{"compound": "monoclinic ZrO2", "space_group": "P2_1/c, monoclinic", "system": "(Ca_Zr + N_O) complex", "method": "HSE", "metastable transition level above valence band (+4/+3) [eV]": 0.38, "metastable transition level below conduction band (+4/+3) [eV]": 4.90, "metastable transition level above valence band (-2/-3) [eV]": 2.31, "metastable transition level below conduction band (-2/-3) [eV]": 2.97}
{"compound": "rhombohedral LaAlO3", "system": "(Ca_La + Sr_La) complex", "method": "HSE", "remark": "the host may rearrange around Ca_La–Sr_La(0)", "metastable transition level above valence band (0/-1) [eV]": 0.80, "metastable transition level below conduction band (0/-1) [eV]": 4.67}